First-principles data

With r2SCAN, we obtain for the recoil ejection of Cl from the surface of hydrogen-terminated silicon (111) surface (one H per topmost atom) after uptake of 0.9 HCl per square nanometer (momentum imparted along the outward normal to Cl lying 0.15 Å below the uppermost atom and held to the surface by 1 Cl-Si bond, 1.15 nm² surface cell at 0 K) (remark: Bader's method divides the host's own bonds unreliably) a pre-recoil average Bader net charge of the silicon atoms bonded to it of 0.60 e.